DFT-r2SCAN run on Dy3Ni6Ga2 (Im-3m) finished: electrons per atom (filled shells, Ga 4p) = 2.5, band centre from the Fermi level (filled shells, Ga 4p) = -3.31 eV
r2SCAN+rVV10 run on Sc(NO3)2(OH)·3H2O (P-1) finished: elastic constant (C11) = 55.6 GPa, elastic constant (C12) = 15.5 GPa, elastic constant (C13) = 24.7 GPa, elastic constant (C22) = 23.9 GPa, elastic constant (C23) = 15.8 GPa, elastic constant (C33) = 49.2 GPa